RPBE//r²SCAN+rVV10 predicts that the reaction As4(g) → As4* (adsorption of a growth species) on clean GaAs (110) facet (lateral cell area of 1.35 nm²) (remark: not checked against measurements) has a ΔE_ads (negative when energetically favorable) of 0.17 eV.
LAK on r²SCAN geometries gives rhombohedral (R3m) InGaZnO4 in which 4% of the In is replaced by W ([W] = 4.9×10²⁰ cm⁻³) (Ga and Zn on distinct layers, neutral supercell dopants, host r2SCAN lattice constants, 3m site symmetry, SOC neglected) (remark: not checked against measurements; the band is ill-defined, so it's taken as rigid; dopant states pin the Fermi level, so the carrier count is an estimate) a penetration of the Fermi level into the conduction band of 0.588 eV.
r²SCAN predicts that an extra Ru atom in amorphous TiSi2O6 (charge 0, mean over cells) (remark: not checked against measurements; a learned potential made the glass; an electronic state is unsure; charge or spin leaves the guest in some cells; a saddle is unconfirmed; a lower path may be missing) has a migration barrier over 10 Å from the lowest-energy site of 1.62 eV.
PBE0-D3(BJ)/SMD//B3LYP-D4 with no outer waters predicts that aqueous [Ru(C2O4)2(H2O)2]⁻ + C2O4²⁻ ⇌ [Ru(C2O4)3]³⁻ + 2 H2O (ligand, in any protonation state: oxalate) (remark: the same calculation in ωB97M-V/SMD missed its lab check; the method's mean absolute error on like measurements is 10.0 log units) has a log10 of the association constant at 25 °C of 13.8.
r²SCAN predicts that a complex of an oxygen self-interstitial and a titanium-on-indium substitution in bixbyite In2O3 [Ia-3] (defect charge +1, In site with CN = 6, host d(In–O) = 2.13–2.23 Å) (remark: such values missed their lab check) has an initial-state O 1s BE shift vs. pristine bulk (one atom, 1.0 Å from defect center) of 2.27 eV, an initial-state O 1s BE shift vs. pristine bulk (one atom, 1.5 Å from defect center) of 2.70 eV, an initial-state O 1s BE shift vs. the perfect crystal (avg. of 2 atoms, 2.1 Å from defect center) of 0.45 eV, an initial-state O 1s BE shift vs. pristine bulk (one atom, 2.2 Å from defect center) of 0.38 eV, an initial-state O 1s BE shift vs. pristine bulk (one atom, 2.7 Å from defect center) of 0.39 eV and an initial-state O 1s BE shift vs. pristine bulk (one atom, 2.9 Å from defect center) of 0.47 eV.
r²SCAN predicts that an O atom (bonded to 1 Ga and 2 Zn; 2.96 Å from the defect) at an O vacancy with one H 2.2 Å away (charge -1; as H on metal; the missing O was bonded to 1 Ga and 3 Zn; the metals nearest to the vacant site are Zn at 1.5 Å, Zn at 1.9 Å, Zn at 2.1 Å, Ga at 2.3 Å and Ga at 3.4 Å) in amorphous ternary oxide containing gallium and zinc in a mole ratio of 1 to 1 (remark: not checked against measurements; a learned potential made the glass; the structure isn't a minimum in HSE06; metals trap two of the electrons; without the cell's charged background, about 0.2 eV higher per unit of positive charge; with the core hole its sign may differ) has an O 1s binding energy shift in the initial-state approximation, relative to the O mean in the pristine film of -0.66 eV and a defect-induced initial-state shift in the O 1s binding energy of the same atom of -0.19 eV.
r²SCAN-D4//ωB97X-D3(BJ) gives the gas-phase ion-pair formation e⁻ + Mg(SiMe3)Cl → MgCl⁻ + SiMe3⁺ + e⁻ (remark: not checked against measurements) a thermodynamic energy threshold E_thr at 0 K of 7.09 eV.
DD-PBE0 on HSE06 geometries gives S on O's site next to Y on Hf's site in monoclinic HfO2 [P21/c] (charge 0, spin 1/2, on the O site with 3 Hf at a mean 2.08 Å, about C1 symmetry, nucleus: O with 3 Hf at 2.11 to 2.24 Å and 1 Y at 2.32 Å, 2.92 Å from the atom with the most spin) (remark: this charge is never the stable one) a ¹⁷O A_iso of -12.7 MHz, a ¹⁷O anisotropic HFCC A_aniso (A∥ = A_iso + 2A_aniso) of -5.78 MHz, a ¹⁷O nuclear quadrupole coupling e²Qq/h of 0.45 MHz and a net unpaired spin inside the atomic Voronoi polyhedron of 0.039 electrons.